Simulation summary

rhombohedral barium titanate (#160), platinum substitutional on titanium (PtTi) / DD-RSH-CAM / zero-phonon line (ZPL) for hole capture at q = -1: 3.22 eV / reorganization energy for hole capture by the q = -1 defect: 1.49 eV / ⟨ħω⟩ (h⁺ capture, initial q = -1): 72 meV / lower-bound Huang-Rhys factor for capture of a hole by the defect with charge -1: 20.7 / classical barrier for nonradiative hole capture in charge state -1: 0.50 eV / emission maximum assuming radiative hole capture by a center of charge -1: 1.73 eV
MgO₂Zn (#26), palladium substitutional on magnesium (PdMg), atomically ordered alloy / DFT-HSE06 / zero-phonon line for electron capture in charge state +1: 2.26 eV / relaxation energy for electron capture in charge state +1: 0.88 eV / ⟨ħω⟩ (e⁻ capture, initial q = +1): 69 meV / lower bound on the Huang–Rhys factor S for electron capture in charge state +1: 12.9 / classical energy barrier to non-radiative electron capture by the defect in charge state +1: 0.54 eV / PL band maximum ħω_max for radiative capture of a CBM electron in charge state +1: 1.38 eV
zircon-type ZrSiO₄, molybdenum substitutional on silicon (MoSi) / r2SCAN with HSE06 band edges / zero-phonon line for electron capture in charge state +2: 3.40 eV / relaxation energy for electron capture in charge state +2: 1.10 eV / ⟨ħω⟩ (e⁻ capture, initial q = +2): 86 meV / lower bound on the Huang–Rhys factor S for electron capture in charge state +2: 12.7 / classical energy barrier to non-radiative electron capture by the defect in charge state +2: 1.21 eV / emission linewidth at room temperature for electron capture by the +2 charge state: 0.75 eV
ferroelectric LiTaO3 (R3c), Re on Ta's site / r2SCAN with HSE06 band edges / zero-phonon line (ZPL) for hole capture at q = +1: 2.92 eV / reorganization energy for hole capture by the q = +1 defect: 0.93 eV / ⟨ħω⟩ (h⁺ capture, initial q = +1): 84 meV / lower-bound Huang-Rhys factor for capture of a hole by the defect with charge +1: 11.1 / classical barrier for nonradiative hole capture in charge state +1: 1.06 eV / PL band width W(300 K) for hole capture by the +1 state: 0.68 eV